Computed values

amorphous As2Se3, reaction Se-Se + HCl → Se-Cl + H-Se of one molecule with one Se-Se bond, at one 2.36 Å bond picked for a low transition state, with the attacked Se bonded to 1 Se and 1 As, and the leaving Se to 1 Se and 1 As at an angle of 99° to the bond by r2SCAN+rVV10 (remark: a learned potential made the glass; other bonds change too; the highest of 2 saddles; rough, as the saddle's unstable mode wasn't resolved; a higher saddle may lie on the way) → zero-point vibrational energy (ZPVE) correction to the saddle-point energy relative to the free molecule and the gas-free glass 0.02 eV